DFT results

Ti6Si2C (P-62m)
functional: DFT (PBEsol)
square-wire resistivity ρ (w = 8 nm, T = 300 K): 13.7 μΩ-cm

Nb₂AsSe₂ (No. 194)
functional: DFT (r2SCAN)
ΔE_f: -0.9 eV atom⁻¹

HgSbTeO6 (P312)
functional: r²SCAN+rVV10, from the Fermi surface
mean intraband plasma frequency: 2.53 eV

Nd₂Cd₆S₉ (No. 162)
functional: Meep, on r²SCAN with the gap of HSE06
wire-grid PER at 193 nm: 39.1 dB
wire-grid polarizer transmittance at 193 nm: 26 %

WO (Cccm)
functional: r²SCAN+U
mean atomic volume: 14 A^3/atom

Li₃TeF (No. 221)
functional: r²SCAN, harmonic
lowest zone-centre optical mode frequency calculated with r2SCAN (negative if imaginary): 155 cm-1
r2SCAN wavenumber of the highest optical mode at Γ excluding the non-analytical term: 322 cm-1
lowest wavenumber of the cell-doubling phonons calculated with r2SCAN (negative if imaginary): 74 cm-1
largest-magnitude imaginary frequency in the r2SCAN phonon spectrum (shown as negative, 0 if none): 0 cm-1
r²SCAN maximum phonon frequency ω_max: 463 cm-1
r²SCAN mean phonon frequency: 214 cm-1

Mg₄B₄O (No. 164), spin-orbit: if heavy
functional: isotropic Eliashberg theory in r²SCAN
superconducting T_c within the isotropic approximation to Eliashberg theory: 9.2 K

MnHg2In4Sn2 (P2/m)
functional: DFT (r2SCAN)
ΔE_f: 0.0 eV atom⁻¹

Hf₄Zr₆Co₉AuSn₂Bi₈ (No. 81), temperature: 900, bands: hse06, carriers: electrons, doping: 19
functional: AMSET without the carriers' screening of phonons (r²SCAN's bands fitted to HSE06's, with spin-orbit coupling)
AMSET electron drift mobility at T = 900 K: 9 cm2/V·s
AMSET-calculated n-type mobility at 900 K along the axis with the second-highest mobility: 7 cm2/V·s
Fröhlich scattering fraction for electrons in the impurity-free crystal at 900 K: 97 %
Fröhlich scattering rate for electrons in the pristine material at 900 K: 109.4 per ps
electron drift mobility μ computed using AMSET at a carrier density of 10¹⁹ cm⁻³ and 900 K: 8 cm2/V·s
σ (AMSET, n_e = 10¹⁹ cm⁻³, T = 900 K): 13 S/cm

Mg₂Sb₃(BF₄)₄F₉ (No. 143)
functional: DD-r²SCANH with spin-orbit coupling
calculated band gap: 8.9 eV

Na₄Li₂GeSbS₂ (No. 139)
functional: vdW-DF3-opt2
mean atomic volume: 21 A^3/atom

Ho₃OsO₇ (No. 20)
functional: Boltzmann equation in the hybrid HSE06
ratio of coherences' conductivity κ_C to total lattice thermal conductivity at room temperature (Boltzmann equation, HSE06): 24.21 %
HSE06 average phonon linewidth-to-frequency ratio at room temperature: 4.1 %

ScHf3N (Pmn21)
functional: DFT (r2SCAN)
G: 69 GPa
E-modulus: 173 GPa

KBaBiUO7 (Imma), temperature: 900, bands: hse06, carriers: electrons, doping: 19
functional: r²SCAN's bands fitted to HSE06's (with spin-orbit coupling)
energy gap E_g of the band structure used, at the HSE06+SOC level: 2.56 eV

(NO2)B2F7 (C2/c)
functional: hybrid DFT (HSE06)
calculated min. direct gap: 6.25 eV

ordered TaGe₀.₂₅Si₁.₇₅ (No. 180)
functional: DFT (r2SCAN)
RMS Fermi velocity v_F,rms: 4.14 10⁵ m/s
a-axis plasma frequency: 2.95 eV
b-axis plasma frequency: 2.95 eV
plasma frequency along the c axis: 3.44 eV

Mn₂FeB₄ (No. 71)
functional: DFT (r2SCAN)
bulk modulus B_0: 203 GPa

Na₄Mg₂CrSiO₈ (No. 1)
functional: r²SCAN+U
G: 33 GPa
E-modulus: 86 GPa

TlBi₃Te₂I₆ (No. 7), (010) slab
functional: r²SCAN+rVV10
surface energy per unit area: 0.3 J/m²

BaTi₂Ge₂Te₃ (No. 63)
functional: DFT (r2SCAN)
calculated band gap: 0.0 eV

Sr₄YRh₅Al₂₀Si₁₀ (No. 83)
functional: DFT (r2SCAN)
mean atomic volume: 18 A^3/atom

CsRb2Ag2GaSeS3 (P21/c)
functional: r²SCAN+rVV10
net magnetization: 0.0 μB/atom

Lu₄CON₂ (No. 166)
functional: DFT (r2SCAN)
calculated band gap: 0.0 eV

Be₂GaO₂(BO₃) (No. 74), (100) slab
functional: DFT (r2SCAN)
ionization potential: 7.0 eV